When a vacancy on the O sublattice complexed with Ga replacing Sn in rutile tin dioxide [#136] (charge +2, spin 1/2, about Cs symmetry, nucleus: Sn with 6 O at 2.05 to 2.11 Å, 4.7 Å from the atom with the most spin, mean of 2 alike) is calculated with DD-PBE0 on HSE06 geometries (remark: the isotropic part lacks core polarization), the a_iso(¹¹⁹Sn) is 19.3 MHz and the axial component b of the tin-119 hyperfine tensor (A∥ = A_iso + 2b) is -1.45 MHz.